DFT results

Ta substituting for Sc at the Σ5 (310)[001] symmetric tilt grain boundary in L12 Al3Sc, one solute atom per 1.06 nm² by PBEsol (remark: not checked against measurements) -> segregation energy from a substitutional site in bulk Al3Sc (negative if bound) (most stable site) -0.46 eV